DFT results

We ran r2SCAN+rVV10 on the reaction Si-H* + Al(iBu)3 → Si-Al(iBu)2* + isobutane (ligand exchange on a hydrogen-ended surface) on H/Si(100)-(2×1) with one H at each end of every dimer (in-plane supercell area of 1.18 nm²) (remark: crowded by its periodic images) and found that its Δμ<sub>z</sub> per cell at the TS relative to the surface before reaction (z along the outward normal) is 0.22 e Å, its q<sub>Hirshfeld</sub>(reacting Si) at the TS is 0.01 e, its q<sub>Hirshfeld</sub>(reacting H) at the TS is -0.01 e, its q<sub>Hirshfeld</sub>(reacting Al) at the TS is 0.39 e and its q<sub>Hirshfeld</sub>(reacting C) at the TS is -0.14 e.
We ran r2SCAN+rVV10 on the etch step (*O)2SiF2 + HF(g) + H2O(g) → (*O)SiF3 + *OH + H2O(g) (HF breaking the Si-O back bond, with H2O as the proton's relay) on F/SiO<sub>2</sub>(0001) (α-quartz, F coverage 9.7 nm⁻²) (simulation cell of 1.44 nm²) (remark: a state may be no true minimum) and found that its change in outward dipole moment per cell after the reaction step and removal of any gaseous product, relative to the surface before the step is 0.09 e Å.